At the v2-sregTM level, Co at the Ni position (next to 4 Fe, 4 Ni and 4 Pt) in Fe3Pt2Pd2Ni3 [P4mm] (16.7% Co) shows a N(E) within ~0.4 eV of EF of 0.884 states/eV per atom, a spin polarization near EF of -53.56 %, a total magnetic moment per cell of 25.64 μ_B and a maximum local spin moment of 3.012 μ_B.

According to r²SCAN+rVV10, neutral Se on the Mn site in LiZrMn2Se6 [P-3m1] (30-atom cell) has a N(E) within ~0.4 eV of EF of 0.309 states/eV per atom, a spin polarization near EF of 90.53 %, a total magnetic moment per cell of 18 μ_B and a maximum local spin moment of 3.899 μ_B.

At the MS-B86bl level, Ta3NbC2N2 [P3m1] shows a N(E) within ~0.4 eV of EF of 0.566 states/eV per atom.

At the MS2 level, Al at the Si position (next to 3 Ge, 2 Si and 5 W) in ordered WGe0.75Si1.25 [Amm2] (5% Al) shows a N(E) within ~0.4 eV of EF of 0.202 states/eV per atom.

According to DFT-LDA, ordered Ge0.5Si5.5C [Cm] has a N(E) within ~0.4 eV of EF of 0.064 states/eV per atom.

According to AM05, TiNbCo2Al2 [Pm] has a N(E) within ~0.4 eV of EF of 0.694 states/eV per atom.

According to r²SCAN+rVV10, Fe at the Co position in YCo2Si2 [I4/mmm] (10% Fe) has a N(E) within ~0.4 eV of EF of 0.480 states/eV per atom.

At the GFN1-xTB (tight binding) level, Nb8Se3S [I4mm] (remark: doubtful: it relaxed to a cell whose proportions differ from the given one's by over 8%) shows a N(E) within ~0.4 eV of EF of 1.629 states/eV per atom and a mixing enthalpy with respect to P4/nmm Nb2Se and P4/nmm Nb2S of -3.399 meV per atom.